First-principles data

1. Ge at the Σ5 (310)[001] symmetric tilt grain boundary in bcc Mo, one solute atom per 0.78 nm²: r²SCAN (remark: not checked against measurements) surface segregation energy from a substitutional site in bulk Mo, solute at its most stable site on either fracture surface (negative if bound) -2.22 eV